Calculations on tetragonal PdSe (space group No. 84) (structure optimized with r2SCAN) with LAK (remark: its Fermi surface is small, so slight doping could change this greatly; it has a gap, or nearly one, in some functional, so may be no metal) yield a specific Sharvin conductance, (001) plane of 0.00729 ×10¹⁵ S/m², a specific Sharvin conductance, (100) plane of 0.00644 ×10¹⁵ S/m², a specific Sharvin conductance, (110) plane of 0.00645 ×10¹⁵ S/m², a specific Sharvin conductance, (101) plane of 0.00676 ×10¹⁵ S/m² and a specific Sharvin conductance, (111) plane of 0.00663 ×10¹⁵ S/m².
With PBEsol, we obtain for orthorhombic Lu3Ni2Ge3 (space group No. 63) (r2SCAN-optimized geometry with lattice parameters a < b < c) a specific Sharvin conductance, (111) plane of 0.310 ×10¹⁵ S/m².
With HSE06, we obtain for CsCl-type IrGa (space group No. 221) (structure optimized with r2SCAN) a specific Sharvin conductance, (001) plane of 0.371 ×10¹⁵ S/m², a specific Sharvin conductance, (110) plane of 0.356 ×10¹⁵ S/m² and a specific Sharvin conductance, (111) plane of 0.356 ×10¹⁵ S/m².
Calculations on Heusler LiAg2In (space group No. 225) (structure optimized with r2SCAN) with r2SCAN yield a specific Sharvin conductance, (001) plane of 0.801 ×10¹⁵ S/m², a specific Sharvin conductance, (110) plane of 0.771 ×10¹⁵ S/m² and a specific Sharvin conductance, (111) plane of 0.798 ×10¹⁵ S/m².
With LAK, we obtain for orthorhombic YNiSi3 (space group No. 65) (r2SCAN-relaxed structure, a < c < b) a specific Sharvin conductance, (001) plane of 0.437 ×10¹⁵ S/m², a specific Sharvin conductance, (100) plane of 0.465 ×10¹⁵ S/m², a specific Sharvin conductance, (010) plane of 0.212 ×10¹⁵ S/m², a specific Sharvin conductance, (110) plane of 0.458 ×10¹⁵ S/m², a specific Sharvin conductance, (101) plane of 0.421 ×10¹⁵ S/m² and a specific Sharvin conductance, (011) plane of 0.430 ×10¹⁵ S/m².
With r2SCAN, we obtain for PtSn4 (space group Ccce) (r2SCAN structure, axes c < a < b) a specific Sharvin conductance, (001) plane of 0.301 ×10¹⁵ S/m², a specific Sharvin conductance, (100) plane of 0.280 ×10¹⁵ S/m², a specific Sharvin conductance, (010) plane of 0.283 ×10¹⁵ S/m², a specific Sharvin conductance, (110) plane of 0.287 ×10¹⁵ S/m², a specific Sharvin conductance, (101) plane of 0.295 ×10¹⁵ S/m² and a specific Sharvin conductance, (011) plane of 0.314 ×10¹⁵ S/m².
With HSE06, we obtain for AlB2-type NbB2 (space group P6/mmm) (r2SCAN structure) a specific Sharvin conductance, (0001) plane of 1.26 ×10¹⁵ S/m², a specific Sharvin conductance, (10-10) plane of 1.24 ×10¹⁵ S/m², a specific Sharvin conductance, (11-20) plane of 1.25 ×10¹⁵ S/m² and a specific Sharvin conductance, (10-11) plane of 1.24 ×10¹⁵ S/m².
Calculations on Cr3Si-type Mo3Si with TASK (remark: not checked against measurements) yield a specific Sharvin conductance, (001) plane of 0.805 ×10¹⁵ S/m², a specific Sharvin conductance, (110) plane of 0.768 ×10¹⁵ S/m², a specific Sharvin conductance, (111) plane of 0.767 ×10¹⁵ S/m² and a direction-averaged specific Sharvin conductance of 0.782 ×10¹⁵ S/m².
With r2SCAN, we obtain for orthorhombic PtGe (r2SCAN-relaxed structure, b < a < c) a specific Sharvin conductance, (001) plane of 0.382 ×10¹⁵ S/m², a specific Sharvin conductance, (100) plane of 0.381 ×10¹⁵ S/m², a specific Sharvin conductance, (010) plane of 0.431 ×10¹⁵ S/m², a specific Sharvin conductance, (110) plane of 0.431 ×10¹⁵ S/m², a specific Sharvin conductance, (101) plane of 0.400 ×10¹⁵ S/m² and a specific Sharvin conductance, (011) plane of 0.426 ×10¹⁵ S/m².
With HSE06, we obtain for hexagonal LuAuIn (space group No. 189) (structure optimized with r2SCAN) a specific Sharvin conductance, (0001) plane of 0.496 ×10¹⁵ S/m², a specific Sharvin conductance, (10-10) plane of 0.141 ×10¹⁵ S/m², a specific Sharvin conductance, (11-20) plane of 0.137 ×10¹⁵ S/m² and a specific Sharvin conductance, (10-11) plane of 0.454 ×10¹⁵ S/m².
Calculations on cubic Mg4Rh7P6 (space group No. 229) (structure optimized with r2SCAN) with LAK yield a specific Sharvin conductance, (001) plane of 0.224 ×10¹⁵ S/m², a specific Sharvin conductance, (110) plane of 0.241 ×10¹⁵ S/m² and a specific Sharvin conductance, (111) plane of 0.253 ×10¹⁵ S/m².
With LAK, we obtain for cubic LuRu (space group No. 221) (structure optimized with r2SCAN) a specific Sharvin conductance, (001) plane of 0.942 ×10¹⁵ S/m², a specific Sharvin conductance, (110) plane of 1.05 ×10¹⁵ S/m² and a specific Sharvin conductance, (111) plane of 1.07 ×10¹⁵ S/m².
With r²SCAN + SOC, we obtain for cubic ScRu3C (space group No. 221) (remark: not checked against measurements) a specific Sharvin conductance, (001) plane of 0.611 ×10¹⁵ S/m², a specific Sharvin conductance, (110) plane of 0.554 ×10¹⁵ S/m², a specific Sharvin conductance, (111) plane of 0.557 ×10¹⁵ S/m² and a direction-averaged specific Sharvin conductance of 0.572 ×10¹⁵ S/m².
Calculations on tetragonal Ta2B (space group No. 140) (structure optimized with r2SCAN) with r²SCAN + SOC (remark: the lattice has imaginary phonons at 295 K in one or more functionals) yield a specific Sharvin conductance, (001) plane of 0.756 ×10¹⁵ S/m², a specific Sharvin conductance, (100) plane of 0.449 ×10¹⁵ S/m², a specific Sharvin conductance, (110) plane of 0.429 ×10¹⁵ S/m², a specific Sharvin conductance, (101) plane of 0.685 ×10¹⁵ S/m² and a specific Sharvin conductance, (111) plane of 0.628 ×10¹⁵ S/m².
With HSE06, we obtain for cubic SrMg (space group No. 221) (structure optimized with r2SCAN) a specific Sharvin conductance, (001) plane of 0.472 ×10¹⁵ S/m², a specific Sharvin conductance, (110) plane of 0.543 ×10¹⁵ S/m² and a specific Sharvin conductance, (111) plane of 0.577 ×10¹⁵ S/m².
Calculations on orthorhombic ZrPdSi (space group No. 62) (r2SCAN-relaxed structure, b < a < c) with r2SCAN yield a specific Sharvin conductance, (001) plane of 0.0448 ×10¹⁵ S/m², a specific Sharvin conductance, (100) plane of 0.0452 ×10¹⁵ S/m², a specific Sharvin conductance, (010) plane of 0.0586 ×10¹⁵ S/m², a specific Sharvin conductance, (110) plane of 0.0569 ×10¹⁵ S/m², a specific Sharvin conductance, (101) plane of 0.0445 ×10¹⁵ S/m² and a specific Sharvin conductance, (011) plane of 0.0559 ×10¹⁵ S/m².
With r²SCAN + SOC, we obtain for hexagonal ReBe2 (space group No. 194) (structure optimized with r2SCAN) a specific Sharvin conductance, (0001) plane of 0.809 ×10¹⁵ S/m², a specific Sharvin conductance, (10-10) plane of 0.685 ×10¹⁵ S/m², a specific Sharvin conductance, (11-20) plane of 0.684 ×10¹⁵ S/m² and a specific Sharvin conductance, (10-11) plane of 0.728 ×10¹⁵ S/m².
Calculations on tetragonal Ta4N5 (space group No. 87) (structure optimized with r2SCAN) with r2SCAN yield a specific Sharvin conductance, (001) plane of 0.749 ×10¹⁵ S/m², a specific Sharvin conductance, (100) plane of 0.244 ×10¹⁵ S/m², a specific Sharvin conductance, (110) plane of 0.254 ×10¹⁵ S/m², a specific Sharvin conductance, (101) plane of 0.681 ×10¹⁵ S/m² and a specific Sharvin conductance, (111) plane of 0.630 ×10¹⁵ S/m².
With r²SCAN + SOC, we obtain for orthorhombic K3Au5In (space group No. 74) (r2SCAN-relaxed structure, a < c < b) a specific Sharvin conductance, (001) plane of 0.159 ×10¹⁵ S/m², a specific Sharvin conductance, (100) plane of 0.231 ×10¹⁵ S/m², a specific Sharvin conductance, (010) plane of 0.150 ×10¹⁵ S/m², a specific Sharvin conductance, (110) plane of 0.228 ×10¹⁵ S/m², a specific Sharvin conductance, (101) plane of 0.207 ×10¹⁵ S/m² and a specific Sharvin conductance, (011) plane of 0.157 ×10¹⁵ S/m².
Calculations on Pd2Zn (space group Pnma) (r2SCAN structure, axes b < a < c) with PBEsol yield a specific Sharvin conductance, (111) plane of 0.434 ×10¹⁵ S/m².
Calculations on tetragonal Ta5Ga3 (space group No. 140) (structure optimized with r2SCAN) with r²SCAN + SOC yield a specific Sharvin conductance, (001) plane of 0.410 ×10¹⁵ S/m², a specific Sharvin conductance, (100) plane of 0.227 ×10¹⁵ S/m², a specific Sharvin conductance, (110) plane of 0.217 ×10¹⁵ S/m², a specific Sharvin conductance, (101) plane of 0.391 ×10¹⁵ S/m² and a specific Sharvin conductance, (111) plane of 0.372 ×10¹⁵ S/m².
With HSE06, we obtain for orthorhombic YOsB2 (space group No. 62) (r2SCAN-relaxed structure, b < a < c) a specific Sharvin conductance, (111) plane of 0.170 ×10¹⁵ S/m².
With HSE06, we obtain for Pt5CdP (space group P4/mmm) (r2SCAN structure) a specific Sharvin conductance, (001) plane of 0.412 ×10¹⁵ S/m², a specific Sharvin conductance, (100) plane of 0.451 ×10¹⁵ S/m², a specific Sharvin conductance, (110) plane of 0.450 ×10¹⁵ S/m², a specific Sharvin conductance, (101) plane of 0.457 ×10¹⁵ S/m² and a specific Sharvin conductance, (111) plane of 0.460 ×10¹⁵ S/m².
With r2SCAN, we obtain for tetragonal RhIn3 (space group No. 136) (structure optimized with r2SCAN) a specific Sharvin conductance, (001) plane of 0.214 ×10¹⁵ S/m², a specific Sharvin conductance, (100) plane of 0.173 ×10¹⁵ S/m², a specific Sharvin conductance, (110) plane of 0.162 ×10¹⁵ S/m², a specific Sharvin conductance, (101) plane of 0.187 ×10¹⁵ S/m² and a specific Sharvin conductance, (111) plane of 0.182 ×10¹⁵ S/m².
Calculations on hexagonal CaNi4B (space group No. 191) (structure optimized with r2SCAN) with PBEsol yield a specific Sharvin conductance, (0001) plane of 0.384 ×10¹⁵ S/m², a specific Sharvin conductance, (10-10) plane of 0.428 ×10¹⁵ S/m², a specific Sharvin conductance, (11-20) plane of 0.425 ×10¹⁵ S/m² and a specific Sharvin conductance, (10-11) plane of 0.450 ×10¹⁵ S/m².
Calculations on orthorhombic CaPdIn (space group No. 62) (r2SCAN-relaxed structure, b < a < c) with HSE06 yield a specific Sharvin conductance, (001) plane of 0.347 ×10¹⁵ S/m², a specific Sharvin conductance, (100) plane of 0.389 ×10¹⁵ S/m², a specific Sharvin conductance, (010) plane of 0.538 ×10¹⁵ S/m², a specific Sharvin conductance, (110) plane of 0.532 ×10¹⁵ S/m², a specific Sharvin conductance, (101) plane of 0.381 ×10¹⁵ S/m² and a specific Sharvin conductance, (011) plane of 0.519 ×10¹⁵ S/m².
With r²SCAN + SOC, we obtain for orthorhombic LiLaSn2 (space group No. 63) (r²SCAN geometry, c < a < b setting) a specific Sharvin conductance, (001) plane of 0.267 ×10¹⁵ S/m², a specific Sharvin conductance, (100) plane of 0.274 ×10¹⁵ S/m², a specific Sharvin conductance, (010) plane of 0.115 ×10¹⁵ S/m², a specific Sharvin conductance, (110) plane of 0.269 ×10¹⁵ S/m², a specific Sharvin conductance, (101) plane of 0.251 ×10¹⁵ S/m² and a specific Sharvin conductance, (011) plane of 0.262 ×10¹⁵ S/m².
With r2SCAN, we obtain for tetragonal SrIrGe3 (space group No. 107) (structure optimized with r2SCAN) a specific Sharvin conductance, (001) plane of 0.448 ×10¹⁵ S/m², a specific Sharvin conductance, (100) plane of 0.328 ×10¹⁵ S/m², a specific Sharvin conductance, (110) plane of 0.321 ×10¹⁵ S/m², a specific Sharvin conductance, (101) plane of 0.366 ×10¹⁵ S/m² and a specific Sharvin conductance, (111) plane of 0.340 ×10¹⁵ S/m².
Calculations on orthorhombic CuBi (space group No. 51) (r2SCAN-relaxed structure, b < a < c) with r2SCAN (remark: without dispersion, so weakly bound layers or chains may lie too far apart) yield a specific Sharvin conductance, (111) plane of 0.433 ×10¹⁵ S/m².
Calculations on delta-Ni2Al3 (space group P-3m1) with RPBE (remark: not checked against measurements) yield a specific Sharvin conductance, (0001) plane of 0.439 ×10¹⁵ S/m², a specific Sharvin conductance, (10-10) plane of 0.577 ×10¹⁵ S/m², a specific Sharvin conductance, (11-20) plane of 0.569 ×10¹⁵ S/m², a specific Sharvin conductance, (10-11) plane of 0.548 ×10¹⁵ S/m² and a direction-averaged specific Sharvin conductance of 0.537 ×10¹⁵ S/m².
Calculations on hexagonal YZnSn (space group No. 194) (structure optimized with r2SCAN) with r²SCAN + SOC yield a specific Sharvin conductance, (0001) plane of 0.0925 ×10¹⁵ S/m², a specific Sharvin conductance, (10-10) plane of 0.145 ×10¹⁵ S/m², a specific Sharvin conductance, (11-20) plane of 0.145 ×10¹⁵ S/m² and a specific Sharvin conductance, (10-11) plane of 0.145 ×10¹⁵ S/m².
With r²SCAN + SOC, we obtain for hexagonal LaPtIn (space group No. 189) (structure optimized with r2SCAN) a specific Sharvin conductance, (0001) plane of 0.453 ×10¹⁵ S/m², a specific Sharvin conductance, (10-10) plane of 0.278 ×10¹⁵ S/m², a specific Sharvin conductance, (11-20) plane of 0.277 ×10¹⁵ S/m² and a specific Sharvin conductance, (10-11) plane of 0.419 ×10¹⁵ S/m².